Calculated properties

Calculations on the LaAu2Ag2 (101) surface in I4/mmm (11.5 Å film) with r2SCAN+SOC yield a surface energy per unit area of 1.09 J/m².

Calculations on AgNb3O8 in Cm with MACE-MPA-0 (machine-learned potential) yield a G_H of 34.85 GPa, a Young's modulus (Voigt–Reuss–Hill average) of 93.90 GPa and a Poisson's ratio (Voigt–Reuss–Hill average) of 0.347.

Calculations on the (11-20) surface of Hf2ZrSiC4 in P3m1 (3.5 Å film) with DFT-r2SCAN yield a surface energy per unit area of 1.64 J/m².

Calculations on a neutral Cl vacancy (VCl) in ordered ZrBr2.5Cl0.5 in Amm2 (32-atom cell, from the pure elements) with DFT (LDA) (remark: doubtful: it includes the strain energy of another functional's geometry) yield an energy of formation of 4.45 eV.

With DFT-PBEsol, we obtain for Fe4Pt5Ni in P4/mmm a bulk elastic modulus of 235 GPa.

With MACE-MPA-0 (machine-learned potential), we obtain for TiV2C2 in R-3m (remark: without LO-TO splitting) an ω_max(Γ) of 631 cm⁻¹.

Calculations on the Ti6PtTe2 (10-10) surface in P-62m (18.7 Å film) with v2-sregTM yield a density of states N(E) averaged over approximately E_F ± 0.2 eV of 1.060 states/eV per atom.

With HISS, we obtain for the HfZr2 (10-10) surface in P6/mmm (12.9 Å film) (remark: doubtful: it includes the strain energy of another functional's geometry) a surface energy per unit area of 2.28 J/m².

Calculations on the KGeTe3 (001) surface in P-1 (6.5 Å film) with PET-OMat-S (machine-learned potential) yield a surface energy per unit area of 0.18 J/m².

Calculations on a neutral Ba vacancy in BaMg3Ga2 in P-1 (36-atom cell, from the pure elements) with DFT-r2SCAN yield an energy of formation of 3.33 eV.

Calculations on the CaZn (110) surface in Pm-3m (10.2 Å film) with DFT-HSE06 yield a work function φ of 3.11 eV.

Calculations on the Rb2TeO2F4 (101) surface in I4/m (10.2 Å film) with SevenNet-l3i5 (machine-learned potential) yield a surface energy per unit area of 0.11 J/m².